DFT results

| Compound | Space group | Case | Theory | Remark | Result |
|---|---|---|---|---|---|
| Ga3AlB4N8 | P3m1 | Si substituting for B (site 2 of 4), 25% Si | TASK | - | largest spin moment on one atom 0.120 μB |
| Hf3Ru3Ge2Si | P-62m, No. 189 | - | MACE-MPA-0 (machine-learned potential) | - | bulk modulus 216 GPa |
| RuIr3 | P-6m2 | Pt substituting for Ir (next to 12 Ir), 1 in 27 | PET-MAD-S 1.6 (machine-learned potential) | - | substitution energy 0.2 eV |
| RbHgSbSe3 | P21/c, No. 14 | Hg-site Au (Au_Hg), 1 in 4 | r²SCAN | - | lattice constant a 8.023 Å; lattice constant b 11.29 Å; lattice constant c 8.940 Å; mean distance from the doped site to its 4 nearest neighbours 2.887 Å; change in volume per atom 0.068 % |
| K2FeC4O4 | Fddd, No. 70 | neutral K-site vacancy (V_K), 44-atom cell | GGA-PBEsol | - | net spin moment of the cell 1 μB; largest spin moment on one atom 0.232 μB |
| SnGeSi10 | Pmm2, No. 25 | Si-site Al (Al_Si) (site 7 of 10), 1 in 20 | MACE-MPA-0 (machine-learned potential) | - | substitution energy 0.5 eV |
| Cd2Sn4Zn2O7N | P1, No. 1 | close pair | LDA | doubtful: it includes the strain energy of another functional's geometry | interaction energy of the pair (negative for attraction) 0.624 eV |
| Ba3Ca | C2/m | La substituting for Ca, 1 in 8 | MACE-MPA-0 (machine-learned potential) | - | substitution energy 0.5 eV |
| Cd3Hg2STe4(11-20) slab | R3m, No. 160 | 9.0 Å film | LDA | - | ionization energy 5.4 eV |
| InGa5Te4S2 | Cm, No. 8 | 2D sheet, 2 layers | PBEsol+D3(BJ) | doubtful | ionization energy 5.2 eV |
| ZrIrGa5 | P4/mmm, No. 123 | Ga-site Ge (Ge_Ga) (12-fold site), 1 in 20 | r2SCAN+SOC | - | density of states within about 0.4 eV of the Fermi level 0.360 states/eV per atom |
| CoSi4 | P3121, No. 152 | Si-site As (As_Si) (site 2 of 3), 1 in 24 | HSE | - | substitution energy 0.2 eV |